First-principles data

rev-vdW-DF2 predicts that Cu(iPr-amd) adsorbed on Al-terminated θ-CuAl2(001) precovered with 6.6 CH3 per nm² (1.83 nm² cell, iPr-amd: N,N'-diisopropylacetamidinate) (remark: the surface itself rearranges; the layer rearranges into a higher form than its reference, and a lower one may exist) has a shortest bond from adsorbate Cu to surface Cu of 2.35 Å, a shortest Cu-Al distance (adsorbate Cu, surface Al) of 2.52 Å, a shortest N-Al distance (adsorbate N, surface Al) of 1.94 Å, a largest C-C bond length inside the adsorbate of 1.54 Å, a d(Cu–N) in the adsorbate of 1.93 Å and a longest intra-adsorbate C-N bond length of 1.49 Å.

rev-vdW-DF2 gives Cu(CF3C(O)CC(CF3)O)(vtms) adsorbed on Cu(111) (vtms: vinyltrimethylsilane, SiC5H12) (remark: some starts fell apart, so it may be short-lived) a shortest bond from adsorbate Cu to surface Cu of 2.46 Å, a shortest O-Cu distance (adsorbate O, surface Cu) of 2.01 Å, a shortest C-Cu distance (adsorbate C, surface Cu) of 2.10 Å, a longest intra-adsorbate Cu-C bond length of 2.08 Å, a largest C-C bond length inside the adsorbate of 1.55 Å and a longest intra-adsorbate C-Si bond length of 1.90 Å.